Simulation summary

HSE06+D3(BJ) predicts that VHf2S4Te2 (space group Cm) has a calculated bandgap energy of 0.0 eV.

HSE06 gives Cu4CoNb (space group F-43m) (biaxially strained by +1.5% in the (001) plane) a calculated bandgap energy of 0.0 eV.

HSE06 predicts that KIrF6 (potassium hexafluoroiridate(V)) (space group R-3m) has a calculated bandgap energy of 1.8 eV.

LDA predicts that SbBSe (space group R-3m) (biaxially strained by +3% in the (0001) plane) has a calculated bandgap energy of 0.0 eV.